DFT results

trigonal Al2CaSi2 in P-3m1, #164 by PBEsol => density of states within about 0.2 eV of the Fermi level 0.147 states/eV per atom
cubic SiGe3C4 in P-43m, #215, silicon-site bismuth (Bi_Si), 1 in 4 by r2SCAN+rVV10 (remark: doubtful: the moment doesn't fit the electron count, so bands are partly filled on this k-mesh) => net spin moment of the cell 0.778 μB, largest spin moment on one atom 0.102 μB
C54 TiSi2 in Fddd, (001) surface, 8.6 Å film by PBEsol => density of states within about 0.2 eV of the Fermi level 0.765 states/eV per atom
cubic PbSn3S4 in Pm-3m, #221 by SevenNet-0 (machine-learned potential) => shear modulus (Hill average) 20.25 GPa, Young's modulus (Hill average) 53.90 GPa, Poisson's ratio (Hill average) 0.331, longitudinal speed of sound in a polycrystal 3.772 km/s, transverse speed of sound in a polycrystal 1.895 km/s, elastic Debye temperature 215.1 K